First-principles data

[r2SCAN+rVV10] B2 BaS, (211) facet: E_surf = 0.62 J/m^2
[r2SCAN] Ga1 O1 Ti2 in P6_3/mmc, (10-11) facet: E_surf = 1.44 J/m^2